Calculated properties

Calculations on Ag on N's site in free-standing monolayer h-BN with rev-vdW-DF2 (remark: the conduction band edge is a weakly bound state; such values missed their lab check) yield a (2+/+) CTL below the CBM of 5.70 eV and a (+/0) CTL below the CBM of 3.72 eV. With HSE06, we obtain for O interstitial in amorphous Ga-Zn-O (Ga:Zn = 1:2) (site stable as a peroxide at charge 0, O coordinated by Ga (1.94 Å) and Ga (1.94 Å), its partner O by Zn (2.05 Å) and Zn (2.06 Å)) (remark: a learned potential made the glass; not checked against measurements, and a related check on crystals missed; the RPA puts such levels lower in energy; one site in one model; a lower form exists; includes a lasting rearrangement of the glass) a (0/2-) CTL below the CBM of 1.56 eV. With HSE06, we obtain for Rh on Ti's site in tetragonal BaTiO3 (space group P4mm) (remark: the perfect host is probably unstable at 0 K; less sure for a partly filled d or f shell; a charge may not be stable; the host's gap is unsure) a (2-/3-) CTL below the CBM of 0.02 eV. Calculations on Cl on O's site in amorphous In-Ga-Zn oxide (In:Ga:Zn = 1:3:2) (at an O site originally bonded to Ga at 1.82 Å, Zn at 1.99 Å, Zn at 2.00 Å, Zn at 2.02 Å) with HISS (remark: a learned potential made the glass; not checked against measurements; one site in one model; one of its charges may have a lower form; includes a lasting rearrangement of the glass) yield a (+/-) CTL below the CBM of 0.01 eV. With HSE06, we obtain for interstitial O in non-crystalline In₂O₃ (where, in charge state 0, a peroxide bond joins an O with 2.21 and 2.42 Å bonds to In and an O with 2.25, 2.32 and 2.56 Å bonds to In) (remark: a learned potential made the glass; not checked against measurements, and a related check on crystals missed; a single hole may be bound too weakly; one site in one model) a (0/-) CTL below the CBM of 0.66 eV, a (-/2-) CTL below the CBM of 1.01 eV, a (0/-) CTL above the VBM of 1.22 eV and a (-/2-) CTL above the VBM of 0.87 eV.